Within DFT (r2SCAN), Fe2LaO6Sr (space group #123) (ferromagnetic order) is found to have a density of states within about 0.2 eV of the Fermi level of 0.186 states/eV per atom, a spin polarisation near the Fermi level of 1.85 % and a largest spin moment on one atom of 3.522 μB.
Al2CuRu (space group #123) was studied in DFT-PBEsol, where its volume equals 13.1 Å³ per atom.
Within PET-MAD-S 1.6 (machine-learned potential), strontium iodide (space group #62) (uniaxial strain ε = +1.5% along [100]) is found to have an energy relative to the unstrained cell of 0.667 meV/atom and a uniaxial stress, positive in tension of 0.321 GPa.
Within DFT-PBEsol, CdCu4O5 (space group #8) is found to have a volume of 11.8 Å³ per atom.
Within MACE-MPA-0 (machine-learned potential), N7Nb4Ta3 (space group #139) (biaxial ε_∥ = -3%, (001) plane) is found to have a volume of 10.8 Å³ per atom.
Within DFT (LDA), NbMn2 (space group P63/mmc) is found to have a volume of 12.5 Å³ per atom.
Within DFT-PBE, Cu2NiZn (space group #123) (biaxial ε_∥ = -1%, (001) plane) is found to have a density of states within about 0.2 eV of the Fermi level of 0.277 states/eV per atom and a mean Fermi velocity of 6.237 10⁵ m/s.
Hf3Si3N8 (space group R3) was studied in PET-OMat-S (machine-learned potential) (remark: without LO-TO splitting), where its top optical phonon equals 900 cm⁻¹.
Within DFT (LDA), a two-dimensional structure of In4S2SeTe is found to have a theoretical smallest direct gap of 1.331 eV.
Within DFT-PBE, Mo3N2W (space group #44) (biaxial ε_∥ = +1.6%, (100) plane) is found to have a lattice constant a of 4.180 Å, a lattice constant b of 4.308 Å, a lattice constant c of 8.367 Å, a density of 11.01 g/cm³, a mean distance to the nearest neighbour of 2.126 Å and a shortest distance from N to its first shell of neighbours of 2.109 Å.
Within DFT (LDA), HfZr3O8 (space group Pmm2) (-2% biaxial strain in the (100) plane) is found to have a theoretical smallest direct gap of 3.937 eV.
Within GW (G₀W₀@PBE), Al2GaP3 (space group #156) is found to have a theoretical band gap of 2.21 eV.
Within DFT-PBEsol, In5N8Sc3 (space group #35) (biaxial ε_∥ = +0.75%, (010) plane) is found to have an energy relative to the unstrained cell of 1.115 meV/atom and a mean in-plane stress, positive in tension of 1.734 GPa.
A sheet of Hf3S2Te3Se was studied in DFT-PBEsol, where its mean distance to the nearest neighbour equals 2.647 Å, its height between the outermost atoms equals 3.673 Å, its lattice constant a equals 6.509 Å, its lattice constant b equals 11.28 Å and its mean distance from the Hf site to its 6 nearest neighbours equals 2.720 Å.
Within DFT-PBEsol, AlBN2 (space group #115) (biaxial ε_∥ = +2%, (110) plane) is found to have a static permittivity of 10.6.
A two-dimensional structure of Hf2Se3Te3Ti (isotropic in-plane strain of +1%) was studied in PET-OMAD-S (machine-learned potential), where its energy relative to the unstrained cell equals 1.444 meV/atom and its mean in-plane stress, positive in tension equals 0.571 N/m.
Within PBE+D3(BJ), GaIn3Se4 (space group #156) (uniaxial strain ε = -2% along [11-20]) is found to have a mean transverse strain of 0.477 %.
Au2BrCl (space group #38) was studied in DFT-PBEsol, where its volume equals 20.8 Å³ per atom.
C2Ge2Si3Sn (space group #156) was studied in DFT-PBEsol, where its lattice constant a equals 3.600 Å, its lattice constant c equals 12.09 Å, its density equals 4.557 g/cm³ and its mean distance to the nearest neighbour equals 2.147 Å.
AlInSb2 (space group #122) (biaxial ε_∥ = +2%, (001) plane) was studied in PBE+D3, where its theoretical smallest direct gap equals 0.321 eV.
MnFe (space group Pm-3m) was studied in DFT (LDA), where its net moment equals 1.47 μB per atom.
GeN8SiSn2Zn4 (space group #1) (biaxial ε_∥ = -1%, (001) plane) was studied in PW91, where its theoretical smallest direct gap equals 1.388 eV.
A sheet of NaNbCl6 (-1.5% biaxial strain in its plane) was studied in DFT-PBEsol (remark: doubtful), where its height between the outermost atoms equals 9.350 Å, its shortest distance from Na to its first shell of neighbours equals 2.785 Å and its longest distance from Na to its first shell of neighbours equals 2.899 Å.
Within DFT-PBEsol, CNa2SeZn2 (space group #99) (uniaxially strained by +2.4% along [001], zero transverse strain) (remark: doubtful) is found to have a longest distance from Na to its first shell of neighbours of 3.090 Å.
Within DFT-PBE, GaLi2SbZn2 (space group #6) (biaxial ε_∥ = -2.4%, (001) plane) is found to have a volume of 17.9 Å³ per atom.
Ir2NiPtSi4 (space group #6) was studied in SevenNet-0 (machine-learned potential), where its volume equals 14.3 Å³ per atom.
Within DFT-PBEsol, a sheet of HfMoSe4 is found to have a density of states within about 0.2 eV of the Fermi level of 0.529 states/eV per atom.
Within DFT (LDA), In4Se3S (space group P3m1) is found to have an energy of formation of -0.52 eV per atom.
Within DFT-PBEsol, CdPbS2 (space group #156) is found to have a density of 7.066 g/cm³, a mean distance to the nearest neighbour of 2.791 Å, a lattice constant a of 3.994 Å, a lattice constant c of 19.58 Å and a mean distance from the Cd site to its 6 nearest neighbours of 2.734 Å.
Na2O4SnZn (space group #2) was studied in mBJ, where its mean electron mass equals 0.47 electron masses.
Within optB88-vdW, CdI2-type hafnium disulphide (+3.38% shear deformation between [1-100] and [11-20]) is found to have a lowest optical phonon at the zone centre (negative if imaginary) of 130.6 cm⁻¹.
Within EAM (force field), PdFe (space group Pm-3m) (remark: not the ground state) is found to have a volume of 13.1 Å³ per atom.